Simulation summary

clean Co(0001), reaction CoCp2 → C10H9Co* + H* (by C-H scission; CoCp2 = bis(cyclopentadienyl)cobalt) at a full inhibitor layer of aniline (bound by aniline → C6H6N* + ½ H2; 2.0 per nm²), slab cell with a surface area of 1.47 nm² by r2SCAN+rVV10 (remark: an unconfirmed saddle; the inhibitors move aside, over an unknown barrier) → Bader charge of the reacting Co atom at the transition state 0.05 e, Bader charge of the reacting C atom at the transition state -0.22 e, Bader charge of the reacting H atom at the transition state -0.10 e
wurtzite CoO(0001) with 5.7 bridging OH per nm² (a model of cobalt's native oxide), reaction Ru(EtCp)2 → C14H17Ru* + H* (by C-H scission, and then H2O leaves to the gas; Ru(EtCp)2 = bis(ethylcyclopentadienyl)ruthenium) at a full inhibitor layer of acetylacetone (enol) (bound by Hacac + OH* → C5H7O2* + H2O; 2.8 per nm²), less one molecule per cell,, 1.40 nm² cell by r2SCAN+rVV10 (remark: an unconfirmed saddle) → Bader charge of the reacting Co atom at the transition state 1.23 e, Bader charge of the reacting O atom at the transition state -1.21 e, Bader charge of the reacting C atom at the transition state -0.46 e, Bader charge of the reacting H atom at the transition state 0.48 e